Within HSE06+SOC, free carriers (electrons) in Ca2Ir2Si in C2/c is found to have a Seebeck coefficient at 900 K and a carrier concentration of 1e+18 cm⁻³ of -10 uV/K, a Seebeck coefficient at 900 K and a carrier concentration of 1e+19 cm⁻³ of -10 uV/K, a Seebeck coefficient at 900 K and a carrier concentration of 1e+20 cm⁻³ of -10 uV/K and a Seebeck coefficient at 900 K and a carrier concentration of 1e+21 cm⁻³ of -8 uV/K. Within r2SCAN+SOC, electrons in CsPb(CO3)F in P-6m2 is found to have a Seebeck coefficient at 900 K and a carrier concentration of 1e+18 cm⁻³ of -693 uV/K, a Seebeck coefficient at 900 K and a carrier concentration of 1e+19 cm⁻³ of -495 uV/K, a Seebeck coefficient at 900 K and a carrier concentration of 1e+20 cm⁻³ of -301 uV/K and a Seebeck coefficient at 900 K and a carrier concentration of 1e+21 cm⁻³ of -134 uV/K. Within r2SCAN+SOC, valence-band holes in melilite-type Ca2MgSi2O7 is found to have a Seebeck coefficient at 900 K and a carrier concentration of 1e+18 cm⁻³ of 858 uV/K, a Seebeck coefficient at 900 K and a carrier concentration of 1e+19 cm⁻³ of 659 uV/K, a Seebeck coefficient at 900 K and a carrier concentration of 1e+20 cm⁻³ of 461 uV/K and a Seebeck coefficient at 900 K and a carrier concentration of 1e+21 cm⁻³ of 261 uV/K. Within r2SCAN+SOC, valence-band holes in zinc-blende ZnO (remark: The undoped crystal's own electrons and holes change the coefficient by 10 μV/K or more up to 10¹⁸ per cm³ at 900 K, and the second set's often at heavier doping and lower temperature too. Those values hang on the gap, and on giving electrons and holes the same relaxation time. r2SCAN usually makes a gap too narrow. HSE06 gives these bands a gap of 2.39 eV) is found to have a Seebeck coefficient at 900 K and a carrier concentration of 1e+18 cm⁻³ of 740 uV/K, a Seebeck coefficient at 900 K and a carrier concentration of 1e+19 cm⁻³ of 616 uV/K, a Seebeck coefficient at 900 K and a carrier concentration of 1e+20 cm⁻³ of 419 uV/K and a Seebeck coefficient at 900 K and a carrier concentration of 1e+21 cm⁻³ of 228 uV/K. Free carriers (electrons) in La4N2S3 in C2/m was studied in HSE06+SOC, where its Seebeck coefficient at 900 K and a carrier concentration of 1e+18 cm⁻³ equals -662 uV/K, its Seebeck coefficient at 900 K and a carrier concentration of 1e+19 cm⁻³ equals -463 uV/K, its Seebeck coefficient at 900 K and a carrier concentration of 1e+20 cm⁻³ equals -265 uV/K and its Seebeck coefficient at 900 K and a carrier concentration of 1e+21 cm⁻³ equals -76 uV/K. Holes in SrMgO2 in Pnma was studied in r2SCAN+SOC, where its Seebeck coefficient at 900 K and a carrier concentration of 1e+18 cm⁻³ equals 829 uV/K, its Seebeck coefficient at 900 K and a carrier concentration of 1e+19 cm⁻³ equals 630 uV/K, its Seebeck coefficient at 900 K and a carrier concentration of 1e+20 cm⁻³ equals 432 uV/K and its Seebeck coefficient at 900 K and a carrier concentration of 1e+21 cm⁻³ equals 235 uV/K. Within r2SCAN+SOC, valence-band holes in Y2O2(CN2) in P-3m1 is found to have a Seebeck coefficient at 900 K and a carrier concentration of 1e+18 cm⁻³ of 843 uV/K, a Seebeck coefficient at 900 K and a carrier concentration of 1e+19 cm⁻³ of 645 uV/K, a Seebeck coefficient at 900 K and a carrier concentration of 1e+20 cm⁻³ of 446 uV/K and a Seebeck coefficient at 900 K and a carrier concentration of 1e+21 cm⁻³ of 248 uV/K. Within HSE06+SOC, valence-band holes in AuInTe2 in I-42m is found to have a Seebeck coefficient at 900 K and a carrier concentration of 1e+18 cm⁻³ of 719 uV/K, a Seebeck coefficient at 900 K and a carrier concentration of 1e+19 cm⁻³ of 521 uV/K, a Seebeck coefficient at 900 K and a carrier concentration of 1e+20 cm⁻³ of 324 uV/K and a Seebeck coefficient at 900 K and a carrier concentration of 1e+21 cm⁻³ of 141 uV/K.